- a-In-Zn-O (cation ratio In:Zn = 1:2), Zn atom (bonded to 4 O at 1.93 to 2.07 Å), quenched sample no. 5, free of defects: r2SCAN with semicore states (remark: such values missed their lab check; a learned potential made the glass) QCC C_Q for Zn-67 -16.9 MHz
- amorphous In-Ga-Zn-O (In:Ga:Zn = 1:1:2), Zn atom (bonded to 4 O; to 5 O without the defect; 2.35 Å from the defect) at an O vacancy with one H 4.3 Å away (charge -1; as H on metal; the missing O was bonded to 2 In and 2 Zn; the metals nearest to the vacant site are In at 1.7 Å, Zn at 1.9 Å, Zn at 2.0 Å, Zn at 2.6 Å and Zn at 3.3 Å): DFT-r2SCAN (remark: such values missed their lab check; a learned potential made the glass; it may ionize in a larger cell; metals trap two of the electrons, and in HSE06 such forms are almost never as stable as charge +1; includes a lasting rearrangement of the glass) QCC C_Q for Zn-67 30.9 MHz, EFG asymmetry parameter η 0.63
- a-In-Zn-O (cation ratio In:Zn = 1:3), Zn atom (bonded to 4 O; 3.97 Å from the defect) at interstitial H (charge -1; as H on metal; nearest metals Zn at 1.6 Å, Zn at 1.7 Å, Zn at 2.7 Å, In at 2.9 Å and Zn at 3.2 Å): DFT-r2SCAN (remark: such values missed their lab check; a learned potential made the glass; usually not the lowest form at this charge; includes a lasting rearrangement of the glass) QCC C_Q for Zn-67 15.0 MHz, EFG asymmetry parameter η 0.69
- a-Ga-Zn-O (cation ratio Ga:Zn = 2:1), Zn atom (bonded to 5 O at 1.93 to 2.37 Å), quenched sample no. 8, free of defects: LAK on r2SCAN geometries (remark: such values missed their lab check; a learned potential made the glass) QCC C_Q for Zn-67 32.2 MHz
- amorphous In-Zn oxide (In:Zn = 1:1), Zn atom (bonded to 4 O; 3.68 Å from the defect) at an O vacancy holding one H (charge +1; as H on metal; the missing O was bonded to 1 In and 2 Zn; nearest metals Zn at 1.7 Å, Zn at 1.9 Å, In at 2.2 Å, Zn at 3.3 Å and Zn at 3.5 Å): LAK on r2SCAN geometries (remark: such values missed their lab check; a learned potential made the glass) QCC C_Q for Zn-67 25.6 MHz
- a-Ga-Zn-O (cation ratio Ga:Zn = 1:5), Zn atom (bonded to 4 O; 3.56 Å from the defect) at an O vacancy holding one H (charge +1; as H on metal; the missing O was bonded to 5 Zn; nearest metals Zn at 1.9 Å, Zn at 2.3 Å, Zn at 2.3 Å, Zn at 2.4 Å and Zn at 2.7 Å): LAK on r2SCAN geometries (remark: such values missed their lab check; a learned potential made the glass) QCC C_Q for Zn-67 -21.7 MHz
- amorphous In-Ga-Zn-O (In:Ga:Zn = 5:1:6), Zn atom (bonded to 4 O; 3.87 Å from the defect) at an O vacancy (charge 0; the missing O was bonded to 1 In and 3 Zn; nearest metals In at 1.8 Å, Zn at 1.9 Å, Zn at 2.1 Å, Zn at 2.7 Å and Zn at 3.7 Å): LAK on r2SCAN geometries (remark: such values missed their lab check; a learned potential made the glass) QCC C_Q for Zn-67 20.2 MHz
- a-In-Zn-O (cation ratio In:Zn = 1:5), Zn atom (bonded to 4 O; 3.71 Å from the defect) at interstitial H (charge -1; as a hydroxyl; nearest metals Zn at 2.5 Å, Zn at 2.5 Å, Zn at 2.6 Å, Zn at 2.7 Å and In at 2.9 Å): HSE06 on r2SCAN geometries (remark: such values missed their lab check; a learned potential made the glass; it may ionize in a larger cell; metals trap two of the electrons, and in HSE06 such forms are almost never as stable as charge +1; includes a lasting rearrangement of the glass) QCC C_Q for Zn-67 15.2 MHz
- amorphous In-Ga-Zn-O (In:Ga:Zn = 2:3:1), Zn atom (bonded to 4 O; 2.35 Å from the defect) at interstitial H (charge +1; as a hydroxyl; nearest metals Zn at 2.3 Å, Ga at 2.6 Å, In at 2.6 Å, In at 2.7 Å and Ga at 2.9 Å): LAK on r2SCAN geometries (remark: such values missed their lab check; a learned potential made the glass) QCC C_Q for Zn-67 21.8 MHz
- amorphous In-Ga-Zn-O (In:Ga:Zn = 1:3:6), Zn atom (bonded to 3 O; to 4 O without the defect; 2.71 Å from the defect) at an O vacancy holding one H (charge +1; as H on metal; the missing O was bonded to 4 Zn; nearest metals Zn at 1.8 Å, Zn at 2.1 Å, Zn at 2.7 Å, Zn at 2.8 Å and Ga at 3.5 Å): HSE06 on r2SCAN geometries (remark: such values missed their lab check; a learned potential made the glass) QCC C_Q for Zn-67 51.4 MHz
- amorphous In-Ga-Zn-O (In:Ga:Zn = 4:1:1), Zn atom (bonded to 4 O; 2.79 Å from the defect) at interstitial H (charge +1; as a hydroxyl; nearest metals In at 2.7 Å, Zn at 2.7 Å, Zn at 2.8 Å, In at 2.8 Å and In at 2.9 Å): HSE06 on r2SCAN geometries (remark: such values missed their lab check; a learned potential made the glass) QCC C_Q for Zn-67 19.8 MHz
- a-Ga-Zn-O (cation ratio Ga:Zn = 1:1), Zn atom (bonded to 4 O; 3.84 Å from the defect) at an O vacancy (charge +2; the missing O was bonded to 2 Ga and 2 Zn; nearest metals Ga at 1.8 Å, Ga at 2.0 Å, Zn at 2.1 Å, Zn at 2.6 Å and Zn at 3.4 Å): DFT-r2SCAN (remark: such values missed their lab check; a learned potential made the glass) QCC C_Q for Zn-67 19.2 MHz, EFG asymmetry parameter η 0.28
- a-In-Zn-O (cation ratio In:Zn = 2:1), Zn atom (bonded to 4 O; 2.17 Å from the defect) at interstitial H (charge -1; as a hydroxyl; nearest metals Zn at 2.2 Å, In at 2.3 Å, In at 2.4 Å, In at 2.6 Å and Zn at 2.7 Å): LAK on r2SCAN geometries (remark: such values missed their lab check; a learned potential made the glass; it may ionize in a larger cell; metals trap two of the electrons, and in HSE06 such forms are almost never as stable as charge +1; includes a lasting rearrangement of the glass) QCC C_Q for Zn-67 26.6 MHz
- a-Ga-Zn-O (cation ratio Ga:Zn = 1:2), Zn atom (bonded to 4 O at 1.87 to 2.20 Å), quenched sample no. 6, free of defects: LAK on r2SCAN geometries (remark: such values missed their lab check; a learned potential made the glass; the sign means little, as η is near 1) QCC C_Q for Zn-67 -40.1 MHz
- amorphous In-Ga-Zn-O (In:Ga:Zn = 1:1:4), Zn atom (neighbours O at 1.87, 1.89 and 1.94 Å; nearest metal Ga at 2.65 Å; 2.23 Å from the defect) at an O vacancy (charge +2; the missing O was bonded to 1 In and 2 Zn; nearest metals Zn at 1.9 Å, Zn at 2.2 Å, Zn at 2.6 Å, In at 3.0 Å and In at 3.4 Å): LAK on r2SCAN geometries (remark: such values missed their lab check; a learned potential made the glass) QCC C_Q for Zn-67 47.4 MHz, EFG asymmetry parameter η 0.56
- amorphous In-Ga-Zn-O (In:Ga:Zn = 2:1:3), Zn atom (neighbours O at 1.93, 1.95, 2.08, 2.20 and 2.39 Å; nearest metal Zn at 2.95 Å; 2.58 Å from the defect) at interstitial H (charge +1; as a hydroxyl; nearest metals Zn at 2.6 Å, Ga at 2.8 Å, In at 2.8 Å, In at 2.8 Å and Ga at 2.9 Å): HSE06 on r2SCAN geometries (remark: such values missed their lab check; a learned potential made the glass; includes a lasting rearrangement of the glass; the sign means little, as η is near 1) QCC C_Q for Zn-67 -21.8 MHz, EFG asymmetry parameter η 0.91
- amorphous In-Ga-Zn-O (In:Ga:Zn = 1:2:1), Zn atom (bonded to 4 O; 2.40 Å from the defect) at interstitial H (charge -1; as a hydroxyl; nearest metals Zn at 2.3 Å, Zn at 2.4 Å, Zn at 2.6 Å, Ga at 2.8 Å and Ga at 3.5 Å): HSE06 on r2SCAN geometries (remark: such values missed their lab check; a learned potential made the glass; metals trap two of the electrons, and in HSE06 such forms are almost never as stable as charge +1; includes a lasting rearrangement of the glass; the sign means little, as η is near 1) QCC C_Q for Zn-67 -21.4 MHz
- amorphous In-Ga-Zn-O (In:Ga:Zn = 2:1:2), Zn atom (bonded to 4 O; 2.90 Å from the defect) at an O vacancy holding one H (charge +1; as H on metal; the missing O was bonded to 2 In and 1 Zn; nearest metals In at 2.0 Å, Zn at 2.1 Å, In at 2.1 Å, Zn at 2.9 Å and Ga at 3.6 Å): LAK on r2SCAN geometries (remark: such values missed their lab check; a learned potential made the glass) QCC C_Q for Zn-67 14.6 MHz